First-principles data

Crystal & Space group & Method & 3d-projected local density of states at the Fermi level per eV per zinc atom & 5s-projected local density of states at the Fermi level per eV per indium atom & 5p-projected local density of states at the Fermi level per eV per indium atom & 4s-projected local density of states at the Fermi level per eV per gallium atom & 4p-projected local density of states at the Fermi level per eV per gallium atom \\
\hline
ZnIn2Ga & R3m & DFT-r2SCAN & 0.011 & 0.12 & 0.32 & 0.081 & 0.33 \\